First-principles data

[HSE06 (partly with r²SCAN force constants) + T-matrix] 3C-SiC, Pd substituting for C (Pd_C), net charge +2 e (remark: not checked against measurements; the defect's scattering is probably a little low; a weak resonance can come from the cell's size; from a small supercell, whose images affect the defect strongly): frequency of resonant phonon scattering = 2.2 THz